Computed values

ZrFe2B4 (Immm), on the lattice of TaFe2B4
functional: PBEsol
⟨d_NN⟩: 1.910 Å
average nearest-neighbor distance at the 12-coordinate Zr site: 2.412 Å

Hg3SnZnTe5 (R3m), lattice parameters set to Pb3SnZnTe5 values
functional: PBEsol
remark: doubtful: a control may not isolate what it is meant to, or may not be quite as described
⟨d_NN⟩: 2.927 Å
average nearest-neighbor distance at the 6-coordinate Hg site: 3.154 Å